Computed values

reaction in which aqueous H$_2$O$_2$ retains its O–O bond while splitting the Sn–N bond of a Sn(OH)$_3$-NHSn(OH)$_3$ cluster mimicking an oxidized tin nitride surface, extra explicit waters: 3, etchant: 1 M, path: new group binds to the metal first; ωB97M-V/C-PCM//B3LYP-D4 (remark: this method missed its lab check; includes the metal's uptake of water; the metal may hold too few waters; forms with a further bridge, which can be much lower, were left out); free energy of TS1 (Sn–O formation with H transfer) relative to the isolated reactants at 25 °C -81.1 kJ mol⁻¹; ΔG of the intermediate vs. separated reactants (bond intact, new ligand other than H2O on the metal, 25 °C) -100.9 kJ mol⁻¹; free energy of the second transition state (Sn–N bond breaking and hydrogen transfer) with respect to the isolated reactants at 25 °C -39.3 kJ mol⁻¹; Gibbs free energy change from the separated reactants to the product complex at 25 °C -115.4 kJ mol⁻¹
fourth transition state in the aqueous oxidation of the In-P bond of In(OH)2(H2O)-PH2 (a cluster model of InP) by H2O2, 2 further explicit waters, etchant at 1 mol/L, multistep oxidation; at this point: In-O forms; B3LYP-D4/C-PCM; d(In–P) for the bond to the leaving group 2.548 Å; magnitude of the imaginary frequency ν‡ 65 cm⁻¹; interatomic distance r(In-O) for the developing bond 2.991 Å; ∠(forming bond, bond to LG) 73 deg
H-terminated diamond(110), neutral N atom on C's site, cell cross-section 1.07 nm² parallel to the surface; r²SCAN+rVV10 (remark: this method missed its lab check; a carrier lies partly on the slab's underside; its electronic state is in doubt; the deep dopant isn't neutral, so it depends on that reference); surface-layer segregation energy relative to the fifth atomic layer (negative if favorable) -0.43 eV; segregation energy from the fifth to the second atomic layer (negative if favourable) -0.11 eV; segregation energy from the fifth to the third atomic layer (negative if favorable) -0.05 eV; segregation energy from the fifth atomic layer to the fourth atomic layer (negative if favourable) -0.01 eV; segregation energy from the fifth atomic layer to the top atomic layer, with that site's H gone to the gas as ½ H2 (negative if favourable) -2.37 eV
glassy Ga$_2$O$_3$, reaction Ga-O + H2 → Ga-H + H-O of one molecule with one Ga-O bond, single reaction site chosen for low E$_{TS}$ and low E$_{product}$, 1.78 Å bond, first shell of attacked Ga: 4 O, of leaving O: 2 Ga, θ(Ga–O–Ga) = 140°; r²SCAN on r²SCAN+rVV10 geometries (remark: the same calculation in r2SCAN+rVV10 missed its lab check on reaction energies; a learned potential made the glass; other bonds change too; the search is unsure in glasses with a metal; reducing the cations instead may be far more favourable; the attacked bond doesn't fully break); product-state energy with the free molecule plus empty glass as the zero of energy (negative = more stable) -0.52 eV
missing O atom near the interface of SiO$_2$ with 4H-SiC(1$\bar{1}$00), at a depth of 4.4 Å in amorphous SiO$_2$ from interface 1, 2-fold coordinated by Si; HISS (remark: one site in one model; a metastable level in HSE06; the same calculation in HSE06 missed its lab check); position of the +2/+1 charge transition level relative to the valence-band maximum of 4H-SiC 1.53 eV; position of the +1/0 charge transition level relative to the valence-band maximum of 4H-SiC 0.41 eV
zinc-blende InP in F-43m, interstitial Na, charge +1, no free-carrier scattering, 1e20 defects/cm³; PBEsol (partly with r²SCAN force constants) + T-matrix and Boltzmann transport (remark: the same calculation in r2SCAN missed its lab check on dopants that give free carriers; the defect's scattering is probably a little low); phonon heat conductivity at a temperature of 200 K 42.1 W m⁻¹ K⁻¹; phonon heat conductivity at a temperature of 400 K 21.6 W m⁻¹ K⁻¹; phonon heat conductivity at a temperature of 600 K 13.9 W m⁻¹ K⁻¹
Si$_3$H$_8$(a) → SiH$_3$SiHSiH$_3$(a) + H(a) on Si-terminated t-MoSi$_2$(112) predosed to a coverage of 6.5 Br atoms/nm², 1.24 nm² of surface per periodic cell; harmonic transition-state theory on r²SCAN+rVV10//rev-vdW-DF2 (remark: the same calculation in rev-vdW-DF2 missed its lab check on clean surfaces' barriers; the layer has a lower arrangement that the search missed; the surface itself rearranges; the layer rearranges into a higher form than its reference, and a lower one may exist); decadic logarithm of the reactive sticking coefficient at 300 °C in the absence of blocking by the layer -11.5
amorphous In-Ga-Zn oxide (In:Ga:Zn = 4:1:1), H atom (of a hydroxyl; nearest O at 0.987 and 2.39 Å; its O has In at 2.23 Å (which has 5 O), In at 2.24 Å (6 O), In at 2.27 Å (6 O); H at 1.62 Å) at two interstitial H from a split H2 (charge 0; as one H on metal and a hydroxyl; the metals nearest to either H are In at 1.8 Å, In at 2.6 Å, In at 2.6 Å, In at 2.6 Å and In at 2.7 Å); HSE06 on r²SCAN geometries (remark: such values missed their lab check, which had only other elements; a learned potential made the glass); ²H quadrupolar coupling constant (C_Q) 0.242 MHz; quadrupolar asymmetry parameter η$_Q$ 0.05